Computed values

## gas-phase conversion of SiCl3CH3 to SiCl4 via protonolysis by HCl with release of CH4
transition-state theory with Eckart tunneling on CCSD(T)//ωB97X-D3(BJ) results
remark: the same calculation in ωB97M-V missed its lab check on rates
log10 of the rate constant in cm³ molecule⁻¹ s⁻¹ (100 °C, high-pressure limit): -45.4
log10 of the rate constant in cm³ molecule⁻¹ s⁻¹ (200 °C, high-pressure limit): -38.7
log10 of the rate constant in cm³ molecule⁻¹ s⁻¹ (300 °C, high-pressure limit): -34.2
log10 of the rate constant in cm³ molecule⁻¹ s⁻¹ (400 °C, high-pressure limit): -31.1

## diamond cubic Si, Cl_{Si}, charge 0, spin 1/2, about C1 symmetry, nucleus: Si with 4 Si at 2.35 to 2.36 Å, 6.82 Å from the atom with the most spin
DD-PBE0 on HSE06 geometries results
remark: may be spin-contaminated; rough, as it's sensitive to the k-mesh; the isotropic part lacks core polarization
isotropic ²⁹Si hyperfine coupling a: -33.6 MHz
axial ²⁹Si hyperfine coupling b (A∥ = a + 2b): -2.27 MHz

## gaseous As(NEtMe)2(OH), name: bis(ethylmethylamino)(hydroxy)arsine
B2GP-PLYP-D3(BJ)//ωB97X-D3(BJ) results
remark: not checked against measurements; the ion is at best metastable
adiabatic electron affinity: -0.66 eV
anion vertical detachment energy: 1.05 eV

## hexagonal La2O3 (No. 164), Va_{O}-Si_{La} pair, charge +2, spin 1/2, on the O site with 6 La at a mean 2.73 Å, about Cs symmetry, nucleus: La with 7 O at 2.38 to 2.75 Å, 6.13 Å from the atom with the most spin
HSE06 hybrid DFT results
net spin on the atom (in its Voronoi cell): 0.001 electrons

## gaseous RhF6, 10 Pa diluted in 100 Pa N2
unimolecular rate theory on CCSD(T)//PBE0-D3(BJ) results
remark: the same calculation in ωB97M-V missed its lab check on main-group rates; faster routes may be missing; the program warned about an electronic state
log10 of an upper bound on the total one-step unimolecular decomposition rate in s⁻¹ (100 °C): -6.2
log10 of an upper bound on the total one-step unimolecular decomposition rate in s⁻¹ (200 °C): -1.9
log10 of an upper bound on the total one-step unimolecular decomposition rate in s⁻¹ (300 °C): 0.7
log10 of an upper bound on the total one-step unimolecular decomposition rate in s⁻¹ (400 °C): 2.3
temperature at which an upper bound on the total one-step unimolecular decomposition rate reaches 0.01 s⁻¹: 200 °C

## alpha-Al2O3 (No. 167), Mo_{Al}, net magnetization 1 μB (q = -2), 0 μB (q = -3)
HSE06 hybrid DFT results
mass-weighted displacement ΔQ between the charge states (-2/-3): 1.08 amu^½ Å
largest displacement of an atom between the charge states (-2/-3): 0.08 Å

## ReF6 + SiCl3 → ReF5 + SiCl3F (abstraction, gas phase)
CCSD(T)//ωB97X-D3(BJ) results
remark: the same calculation in ωB97M-V missed its lab check on transition metals' reaction enthalpies; strong spin-orbit coupling is left out
reaction enthalpy at 298 K: -287.1 kJ/mol

## α-quartz SiO2(10-10) surface with 7.6 vicinal Si-OH groups per nm², etch step (*O)SiF3 + HF(g) + NH3(g) → *OH + NH3(g) + SiF4(g) (HF breaking the last Si-O back bond, with NH3 as the proton's relay; once the site has reacted with 2 HF), periodic slab with a lateral area of 1.31 nm²
r2SCAN+rVV10 results
remark: this method missed its lab check on barriers; a better way to the gas may need less; a higher saddle may lie on the way; a proton is already shared or passed in the adsorbed state
overall barrier (largest rise from any state to a later one, desorption included): 1.74 eV

## α-quartz GeO2, Si_{Ge}-Hf_{Ge} pair, charge +1, spin 1/2, about C1 symmetry, nucleus: Hf with 4 O at 1.90 to 2.10 Å, part of the defect, 2.1 Å from the atom with the most spin
r2SCAN on HSE06 geometries results
remark: HSE06, which gave the structure, may spread the hole too far
net spin on the atom (in its Voronoi cell): -0.019 electrons

## rock salt Al0.75Sc0.25N with Be on 8.33% of the cation sites and O on 8.33% of the anion sites, stress-free, one quasi-random Al32Sc12Be4N44O4 cell
HSE06 on r2SCAN+rVV10 geometries results
remark: the same calculation in r2SCAN+rVV10 missed its lab check
energy relative to the wurtzite phase: 169.6 meV per formula unit

## Ga dangling bond (back-bonds to two As and one O) near Al2O3 on In0.5Ga0.5As(001) with a cation-terminated surface, 0.5 Å into the In0.5Ga0.5As from interface 2, the lower cation-terminated (001) face of In0.5Ga0.5As against Al2O3, total charge 0, reaction: among the atoms of Ga-H + HCl, a step that breaks Ga-H, Al-O, Al-O and O-H and forms Ga-Cl, In-Cl and H-H
HSE06 hybrid DFT results
remark: one path at one site in one model; an end point may not be fully relaxed; the start differs between HSE06 and r2SCAN; not checked against measurements
reaction energy (final less initial state): -0.65 eV

## bare (101) surface of anatase TiO2, surface Ti atom (bonded to 5 O, and to N of the adsorbate; 0.3 Å below the adsorbate-free surface's top heavy atom) beside the adsorbed product of the step Ta(NMe2)5 → Ta(NMe2)4* + NMe2*, coverage = 0.86/nm2
r2SCAN ΔSCF on r2SCAN+rVV10 geometries results
remark: its lab check passed, but had no case like this; the product may have lower forms; less sure, as electrons probably drifted into a level that the hole pulls down; less sure for a transition metal in a compound
core-level Ti 2p3/2 binding-energy shift (relative to the substrate's own line): -0.67 eV
final-state (screening) part of the Ti 2p3/2 shift (relative to the substrate's own line): -0.09 eV